{"formula": "Sn2LaNaO6", "sg": "P4/mmm, #123", "xc": "DFT (PBEsol)", "electron band mass [m_0]": 0.22}
{"formula": "ZrTiN2", "sg": "C2/m", "xc": "DFT (r2SCAN)", "density of states N(E) averaged over approximately E_F ± 0.4 eV [states/eV per atom]": 0.395}
{"formula": "RbYbSSe", "sg": "R3m, #160", "xc": "DFT (PBEsol)", "remark": "doubtful", "ΔE_f [eV/atom]": -1.55}
{"formula": "MoTaAs2", "sg": "P21/m, #11", "xc": "DFT (PBE)", "ΔE_f [eV/atom]": -0.34}